Calculated properties

| Crystal | Method | Remark | log10 of the complex formation constant at 25 °C | Δ<sub>r</sub>G° at 25 °C [kJ/mol] |
|---|---|---|---|---|
| aqueous equilibrium [CoF3(H2O)2]⁻ + F⁻ ⇌ [CoF4]²⁻ + 2 H2O | ωB97M-V/SMD//B3LYP-D4 with no outer waters | this method missed its lab check; the method's mean absolute error on like measurements is 8.1 log units | 10.6 | -60.4 |